Simulation summary

Q: What does RPBE ΔSCF on r2SCAN+rVV10 geometries give for a surface Ta atom (bonded to H and 10 Ta, and to C of the adsorbate; 0.2 Å above the adsorbate-free surface's top heavy atom; one of 2 alike) beside reacted Ru(EtCp)2 (split into C14H17Ru (on Ta) and H (on Ta)) on uncovered (110) face of tantalum (coverage 0.81 per nm²) (remark: its lab check passed, but had no case like this; other products may be lower)?
A: The core-level Ta 4f7/2 binding energy (from the Fermi level, calibrated to one measured line) is 22.03 eV and the core-level Ta 4f7/2 binding-energy shift (relative to the substrate's own line) is 0.47 eV.

Task: estimate the RPBE ΔSCF on r2SCAN+rVV10 geometries result for a surface Ta atom (bonded to 5 N, and to N of the adsorbate; 0.6 Å below the adsorbate-free surface's top heavy atom; one of 2 alike) beside intact adsorbed SiH(NMe2)3 on clean c-TaN(100) with a distorted structure (coverage 0.65 per nm²) (remark: its lab check passed, but had no case like this; the thin slab distorts; the surface is metastable, as it has a lower form; the slab is probably too thin, so it may be 0.4 eV off; its calibration, in a metal, may not carry over).
Answer: core-level Ta 4f7/2 binding energy (from the Fermi level, calibrated to one measured line) 23.66 eV